First-principles data

At the r2SCAN level, SnIrCoMn in F4̄3m shows an interband ε2 at 0.5 eV of 23, an interband ε2 at 0.75 eV of 10, an interband ε2 at 1 eV of 5.5, an interband ε2 at 1.25 eV of 8.2, an interband ε2 at 1.5 eV of 9.4 and an interband ε2 at 2 eV of 12.
According to r2SCAN, Ir₂Co in I4/mmm has an interband ε2 at 0.5 eV of 177, an interband ε2 at 0.75 eV of 132, an interband ε2 at 1 eV of 85, an interband ε2 at 1.25 eV of 60, an interband ε2 at 1.5 eV of 48 and an interband ε2 at 2 eV of 35.